Computed values

rev-vdW-DF2 predicts that TiO adsorbed on N/Ti-terminated TiN(100) has a shortest Ti–N bond length between adsorbate and surface of 1.90 Å, a shortest bond between an Ti atom of the adsorbate and an Ti atom of the surface of 2.78 Å, a shortest O–Ti bond length between adsorbate and surface of 2.00 Å and an intramolecular Ti–O bond length of the adsorbed species of 1.73 Å.